Task: estimate the r2SCAN meta-GGA result for CsPb2F7 [No. 65].
Answer: product of resistivity and electron mean free path along the least favourable axis 72.6 ×10⁻¹⁶ Ω m²

Q: What does r2SCAN meta-GGA give for Zr2Co3Al [No. 194]?
A: The product of resistivity and electron mean free path along the least favourable axis is 16.2 ×10⁻¹⁶ Ω m² and the charge-current spin polarization Pj is 15 %.

Q: What does r2SCAN meta-GGA give for BaCuIn2 [No. 63]?
A: The product of resistivity and electron mean free path along the least favourable axis is 24.8 ×10⁻¹⁶ Ω m².

Q: What does r2SCAN+rVV10 give for BaZnP [C2/m]?
A: The product of resistivity and electron mean free path along the least favourable axis is 363 ×10⁻¹⁶ Ω m².

Task: estimate the r2SCAN+U result for Bi2CuIrO8 [No. 65].
Answer: product of resistivity and electron mean free path along the least favourable axis 46.6 ×10⁻¹⁶ Ω m² and charge-current spin polarization Pj -64 %

Task: estimate the r2SCAN meta-GGA result for Ba2Zn3Ga [No. 69].
Answer: product of resistivity and electron mean free path along the least favourable axis 23.7 ×10⁻¹⁶ Ω m²

Task: estimate the r2SCAN meta-GGA result for Ca13Zn2 [No. 2].
Answer: product of resistivity and electron mean free path along the least favourable axis 41.0 ×10⁻¹⁶ Ω m² and charge-current spin polarization Pj 13 %

Q: What does r2SCAN+rVV10 give for Ba2AsSe4 [No. 11]?
A: The product of resistivity and electron mean free path along the least favourable axis is 448 ×10⁻¹⁶ Ω m².